First-principles data

Q: What does HISS give for a zinc-on-aluminum substitution (Zn_Al) in sapphire (aluminium oxide) (μ_tot(q = 0) = 1 μB, μ_tot(q = -1) = 0 μB) (remark: the carrier changes its orbital on the way; such barriers missed their lab check, and real ones can be far lower)?
A: The Marcus barrier for valence-band hole capture by the -1 charge state is 0.00 eV.

Q: What does HISS give for oxygen on the nitrogen site (O_N) in sinoite (disilicon dinitride oxide) (M_tot = 0 μ_B at q = -1, M_tot = 1 μ_B at q = -2, metastable state at q = -2) (remark: one charge is never the lowest (negative U); from an extrapolated curve; such barriers missed their lab check, and real ones can be far lower)?
A: The non-radiative electron-capture barrier by Marcus theory, starting from charge state -1 is 0.39 eV.

Task: estimate the DFT-HSE06 result for Ti on Zr's site in monoclinic ZrO2 [P21/c] (net spin 1 μB at charge -1 and 2 μB at charge -2) (remark: from an extrapolated curve; such barriers missed their lab check, and real ones can be far lower).
Answer: non-radiative electron-capture barrier by Marcus theory, starting from charge state -1 0.13 eV

Q: What does DFT-HSE06 give for the oxygen-oxygen pair (O_i–O_i) in β-trisilicon tetranitride (M_tot = 0 μ_B at q = -2, M_tot = 1 μ_B at q = -3, metastable state at q = -2) (remark: a lower electronic state was found; one charge is never the lowest (negative U); the pair isn't bound at some charges; from an extrapolated curve; such barriers missed their lab check, and real ones can be far lower)?
A: The non-radiative electron-capture barrier by Marcus theory, starting from charge state -2 is 0.05 eV.

Q: What does DD-r²SCAN give for the beryllium-titanium pair (Be_Si–Ti_Si) in 4H-carborundum (at the h site of Si and the k site of Si, spin moment 2 μB in charge state 0 and 1 μB in charge state -1) (remark: the spin is unsure; the carrier changes its orbital on the way; such barriers missed their lab check, and real ones can be far lower)?
A: The Marcus barrier for valence-band hole capture by the -1 charge state is 0.01 eV.

Task: estimate the DFT-r2SCAN result for C on Ge's site next to N on Ge's site in diamond-cubic Ge [Fd-3m] (net spin 1 μB at charge -2 and 0 μB at charge -3) (remark: it has rearranged away from the named sites; one charge is never the lowest (negative U); other motions may carry the capture; depends on the cell's size; one charge would lose its carrier to a band; such barriers missed their lab check, and real ones can be far lower).
Answer: Marcus barrier for valence-band hole capture by the -3 charge state 0.78 eV

Q: What does DFT-r2SCAN give for a cobalt-on-yttrium substitution (Co_Y) in cubic yttrium(III) oxide [Ia-3] (Y site in a shell of 6 O, mean radius 2.28 Å, charge states +1 and 0 with net moments of 3 μB and 4 μB respectively, the +1 state being metastable) (remark: the same atoms are lower as another defect; from an extrapolated curve; such barriers missed their lab check, and real ones can be far lower)?
A: The non-radiative electron-capture barrier by Marcus theory, starting from charge state +1 is 2.24 eV.

Task: estimate the HISS result for the hafnium-vacancy pair (Hf_Ga–V_Ga) in beta-gallia (4-fold O-coordinated Ga site (mean distance 1.84 Å) and 4-fold O-coordinated Ga site (mean distance 1.84 Å), total magnetic moment 2 μB for q = 0 and 1 μB for q = -1) (remark: it has rearranged away from the named sites; one charge is never the lowest (negative U); the host also self-traps holes; such barriers missed their lab check, and real ones can be far lower).
Answer: Marcus barrier for valence-band hole capture by the -1 charge state 0.23 eV

Q: What does HISS give for an antimony-on-zinc substitution (Sb_Zn) in zinc telluride (ZnTe) [F-43m] (μ_tot(q = +1) = 0 μB, μ_tot(q = 0) = 1 μB) (remark: one vibration describes it poorly; such barriers missed their lab check, and real ones can be far lower)?
A: The non-radiative electron-capture barrier by Marcus theory, starting from charge state +1 is 0.05 eV.

Task: estimate the DD-r²SCAN result for Pt on Si's site next to S on Si's site in diamond cubic Si [Fd-3m] (net spin 1 μB at charge -1 and 0 μB at charge -2, in a metastable form at charge -1) (remark: it has rearranged away from the named sites; one charge is never the lowest (negative U); from an extrapolated curve; such barriers missed their lab check, and real ones can be far lower).
Answer: non-radiative electron-capture barrier by Marcus theory, starting from charge state -1 0.73 eV and Marcus barrier for valence-band hole capture by the -2 charge state 0.08 eV

Task: estimate the DFT-HSE06 result for N on O's site next to a vacancy of In in bixbyite In2O3 [Ia-3] (on the In site with 6 O neighbours at a mean 2.19 Å, net spin 1 μB at charge +1 and 2 μB at charge 0, in a metastable form at charge +1) (remark: one charge is never the lowest (negative U); from an extrapolated curve; such barriers missed their lab check, and real ones can be far lower).
Answer: non-radiative electron-capture barrier by Marcus theory, starting from charge state +1 0.08 eV

Task: estimate the DFT-r2SCAN result for a rhodium-on-gallium substitution (Rh_Ga) in zinc blende gallium monophosphide (μ_tot(q = -1) = 3 μB, μ_tot(q = -2) = 2 μB) (remark: such barriers missed their lab check, and real ones can be far lower).
Answer: non-radiative electron-capture barrier by Marcus theory, starting from charge state -1 0.04 eV

Q: What does HISS give for P on Si's site next to interstitial H in α-quartz SiO2 [P3221] (net spin 1 μB at charge +1 and 0 μB at charge 0, in a metastable form at charge 0) (remark: it has rearranged away from the named sites; one charge is never the lowest (negative U); one vibration describes it poorly; such barriers missed their lab check, and real ones can be far lower)?
A: The non-radiative electron-capture barrier by Marcus theory, starting from charge state +1 is 1.44 eV, the height of the crossing point above the initial-state minimum in the configuration coordinate diagram, hole capture at q = 0 is 0.99 eV and the Marcus barrier for valence-band hole capture by the 0 charge state is 0.25 eV.